First-principles data

wolframite InO4Ta (P2/c), silver in an interstitial position | r2SCAN, against HSE06's band edges | depth of the donor charge transition level from the CBM 1.03 eV | distance of the deepest charge transition level from the closer band edge 1.84 eV
CaLiSb (F-43m), hydrogen in an interstitial position | r2SCAN+rVV10, against HSE06's band edges | depth of the donor charge transition level from the CBM 1.03 eV | acceptor ionization energy ΔEA from the valence band edge 0.22 eV | distance of the deepest charge transition level from the closer band edge 0.22 eV | H⁺ interstitial formation energy at the valence band edge 1.52 eV
Be2P4SiSn (I-4), nitrogen in an interstitial position | r2SCAN, against HSE06's band edges | depth of the donor charge transition level from the CBM 0.58 eV | acceptor ionization energy ΔEA from the valence band edge 1.05 eV | distance of the deepest charge transition level from the closer band edge 0.58 eV
CaAl2Si2-type As2BaCd2 (P-3m1), hydrogen in an interstitial position | r2SCAN, against HSE06's band edges | depth of the donor charge transition level from the CBM 0.33 eV | distance of the deepest charge transition level from the closer band edge 0.33 eV | acceptor ionization energy ΔEA from the valence band edge 0.59 eV | H⁺ interstitial formation energy at the valence band edge 1.03 eV
Sb8Se9S3 (P-1), interstitial Co | r2SCAN+rVV10, against HSE06's band edges | depth of the donor charge transition level from the CBM 0.64 eV | acceptor ionization energy ΔEA from the valence band edge 1.13 eV | distance of the deepest charge transition level from the closer band edge 0.64 eV
Al2CO (R-3m), interstitial Mg | r2SCAN, against HSE06's band edges | depth of the donor charge transition level from the CBM 0.21 eV | distance of the deepest charge transition level from the closer band edge 0.78 eV
GeMg2O4 (Fd-3m), lithium at the germanium position | r2SCAN, against HSE06's band edges | depth of the donor charge transition level from the CBM 3.48 eV | acceptor ionization energy ΔEA from the valence band edge 1.74 eV
Ag2GeS3 (Cmc21), cadmium at the germanium position | r2SCAN, against HSE06's band edges | depth of the donor charge transition level from the CBM 1.02 eV | acceptor ionization energy ΔEA from the valence band edge 0.78 eV | distance of the deepest charge transition level from the closer band edge 0.78 eV
As4BeSi2Zn (I-4), arsenic antisite on the silicon site | r2SCAN, against HSE06's band edges | depth of the donor charge transition level from the CBM 0.82 eV | acceptor ionization energy ΔEA from the valence band edge 1.39 eV | distance of the deepest charge transition level from the closer band edge 0.82 eV
InS (Pnnm), nitrogen at the sulfur position | r2SCAN, against HSE06's band edges | depth of the donor charge transition level from the CBM 1.98 eV | acceptor ionization energy ΔEA from the valence band edge 0.76 eV | distance of the deepest charge transition level from the closer band edge 0.76 eV | defect emission peak energy 0.96 eV | classical energy barrier to non-radiative capture at the defect 0.48 eV
chalcopyrite GeSb2Zn, aluminum in an interstitial position | a hydrogen-like model (on r2SCAN's band mass) (remark: a hydrogen-like estimate) | depth of the donor charge transition level from the CBM 0.00 eV | distance of the deepest charge transition level from the closer band edge 0.00 eV
BiTaO4 (Pnna), interstitial N | r2SCAN, against HSE06's band edges | depth of the donor charge transition level from the CBM 2.52 eV | acceptor ionization energy ΔEA from the valence band edge 2.55 eV | distance of the deepest charge transition level from the closer band edge 1.93 eV
Cd2GeP4Si (I-4), chromium in an interstitial position | r2SCAN, against HSE06's band edges | depth of the donor charge transition level from the CBM 0.49 eV | distance of the deepest charge transition level from the closer band edge 0.49 eV
ErO4V (I41/a), nickel in an interstitial position | r2SCAN, against HSE06's band edges (remark: 4f levels left out) | depth of the donor charge transition level from the CBM 1.13 eV | distance of the deepest charge transition level from the closer band edge 1.37 eV
sillenite-type Bi12O20Si, lead at the bismuth position | r2SCAN, against HSE06's band edges | depth of the donor charge transition level from the CBM 2.71 eV | distance of the deepest charge transition level from the closer band edge 0.90 eV | acceptor ionization energy ΔEA from the valence band edge 0.90 eV
α-Zn2V2O7 (C2/c), Mo on V's site | r2SCAN, against HSE06's band edges | depth of the donor charge transition level from the CBM 0.88 eV | distance of the deepest charge transition level from the closer band edge 0.88 eV
CaO11Ta4 (P6322), sodium in an interstitial position | r2SCAN, against HSE06's band edges | depth of the donor charge transition level from the CBM 0.40 eV | distance of the deepest charge transition level from the closer band edge 0.40 eV
O8Sr2Ti3 (C2/m), indium at the titanium position | r2SCAN, against HSE06's band edges | depth of the donor charge transition level from the CBM 3.43 eV | acceptor ionization energy ΔEA from the valence band edge 1.07 eV | distance of the deepest charge transition level from the closer band edge 1.07 eV
O4Sn3 (P21/c), vanadium at the tin position | r2SCAN+rVV10, against HSE06's band edges | depth of the donor charge transition level from the CBM 1.94 eV | acceptor ionization energy ΔEA from the valence band edge 1.55 eV | distance of the deepest charge transition level from the closer band edge 0.94 eV
Ga2SeSi (I-42d), sodium in an interstitial position | a hydrogen-like model (on r2SCAN's band mass) (remark: a hydrogen-like estimate) | depth of the donor charge transition level from the CBM 0.02 eV | distance of the deepest charge transition level from the closer band edge 0.02 eV
As2Ba (Pc), hydrogen in an interstitial position | r2SCAN, against HSE06's band edges | depth of the donor charge transition level from the CBM 0.21 eV | distance of the deepest charge transition level from the closer band edge 0.21 eV | acceptor ionization energy ΔEA from the valence band edge 0.67 eV | H⁺ interstitial formation energy at the valence band edge 0.74 eV
Ag3Cu3P2S8 (P1), Cr on Ag's site | r2SCAN, against HSE06's band edges | depth of the donor charge transition level from the CBM 1.42 eV | acceptor ionization energy ΔEA from the valence band edge 2.20 eV | distance of the deepest charge transition level from the closer band edge 0.92 eV
MoO6W (Amm2), molybdenum antisite on the tungsten site | r2SCAN, against HSE06's band edges | depth of the donor charge transition level from the CBM 1.75 eV | distance of the deepest charge transition level from the closer band edge 0.98 eV
Ag2HgSSe3Si (Cm), nickel in an interstitial position | r2SCAN+rVV10, against HSE06's band edges | depth of the donor charge transition level from the CBM 0.91 eV | distance of the deepest charge transition level from the closer band edge 0.31 eV
FeGeSi30 (P1), copper in an interstitial position | r2SCAN, against HSE06's band edges | depth of the donor charge transition level from the CBM 0.39 eV | distance of the deepest charge transition level from the closer band edge 0.39 eV
GaN, manganese at the gallium position | r2SCAN, against HSE06's band edges | depth of the donor charge transition level from the CBM 1.84 eV | acceptor ionization energy ΔEA from the valence band edge 2.10 eV | distance of the deepest charge transition level from the closer band edge 1.36 eV
CuGaOS (P21/c), silver in an interstitial position | a hydrogen-like model (on r2SCAN's band mass) (remark: a hydrogen-like estimate) | depth of the donor charge transition level from the CBM 0.03 eV | distance of the deepest charge transition level from the closer band edge 0.03 eV
K3N3Tc (P21/c), hydrogen in an interstitial position | r2SCAN, against HSE06's band edges | depth of the donor charge transition level from the CBM 1.15 eV | distance of the deepest charge transition level from the closer band edge 1.15 eV | acceptor ionization energy ΔEA from the valence band edge 1.43 eV
As4MgSi2Zn (I-4), bismuth at the silicon position | r2SCAN, against HSE06's band edges | depth of the donor charge transition level from the CBM 0.97 eV | acceptor ionization energy ΔEA from the valence band edge 1.36 eV | distance of the deepest charge transition level from the closer band edge 0.84 eV
Cd3STe2 (P3m1), bromine at the sulfur position | a hydrogen-like model (on r2SCAN+rVV10's band mass) (remark: a hydrogen-like estimate) | depth of the donor charge transition level from the CBM 0.02 eV | distance of the deepest charge transition level from the closer band edge 0.02 eV
Se2Si (P21/c), bismuth at the selenium position | r2SCAN+rVV10, against HSE06's band edges | depth of the donor charge transition level from the CBM 2.15 eV | acceptor ionization energy ΔEA from the valence band edge 2.19 eV | distance of the deepest charge transition level from the closer band edge 1.09 eV | defect emission peak energy 1.98 eV | classical energy barrier to non-radiative capture at the defect 4.82 eV
La3O6Sn (R-3), gallium at the tin position | r2SCAN, against HSE06's band edges | depth of the donor charge transition level from the CBM 1.48 eV | acceptor ionization energy ΔEA from the valence band edge 1.82 eV | distance of the deepest charge transition level from the closer band edge 1.48 eV